Calculated properties

Calculations on orthorhombic MgTl₃ in Imm2 with DFT (r2SCAN) yield a formation enthalpy of 0.03 eV atom⁻¹.